Simulation summary

IrPd5 in Amm2 was studied in MS-PBEl, where its computed E_g equals 0.00 eV.

Selenium-site bismuth in MgZn5S5Se in P3m1 (1 in 4) was studied in MS1 (remark: doubtful: it includes the strain energy of another functional's geometry), where its ΔE_sub equals 3.01 eV.

Pd5AuInSb in Amm2 was studied in DFT (PBEsol), where its V/N equals 16.1 A^3/atom.

Within DFT-LDA, a neutral missing lanthanum atom in Mg5LaAg4 in P4/mmm (40-atom cell) is found to have a near-Fermi-level density of states (DOS, window half-width ≈ 0.4 eV) of 0.386 states/eV per atom.

Within MACE-MPA-0 (machine-learned potential), Ba4SrMg3Si4 in Pm is found to have a V/N of 30.0 A^3/atom.

A neutral native oxygen interstitial in Sr4RuFeO8 in Cmmm (28-atom cell) was studied in DFT-LDA, where its near-Fermi-level density of states (DOS, window half-width ≈ 0.4 eV) equals 0.398 states/eV per atom, its spin polarisation near the Fermi level equals -7.31 %, its net μ_spin per cell equals 13.29 μ_B and its maximum spin magnetic moment on a single atom equals 3.414 μ_B.

Tellurium-site bromine (site 1 of 3) in ordered GaTe0.375Se0.5S0.125 in P1 (1 in 6) was studied in r2SCAN-L (remark: doubtful: it includes the strain energy of another functional's geometry), where its ΔE_sub equals 0.53 eV.

A neutral missing germanium atom in HfGeO4 in P4/nbm (48-atom cell, from the pure elements) was studied in MACE-MPA-0+D3(BJ) (machine-learned potential), where its ΔE_f equals 10.48 eV.

Within hybrid DFT (HSE06), rhodium-site molybdenum in La2IrRhP2O2 in P-4m2 (1 in 4) is found to have a near-Fermi-level density of states (DOS, window half-width ≈ 0.4 eV) of 0.174 states/eV per atom.

A neutral missing oxygen atom (6-fold site) in Ba6HfO8 in Fm-3m (30-atom cell, from the pure elements) was studied in DFT (PBEsol), where its ΔE_f equals 6.48 eV.

Within TPSSh, YAgSnTe3 in P21/m is found to have a computed largest E_g near the Fermi energy of 1.367 eV and a computed E_gap (HOMO-LUMO) of 1.367 eV.

Er substituting for Nb in Ca2Nb2O7 in Fd-3m (1 in 8) was studied in DFT (PBEsol), where its net μ_spin per cell equals 5 μ_B and its maximum spin magnetic moment on a single atom equals 3.098 μ_B.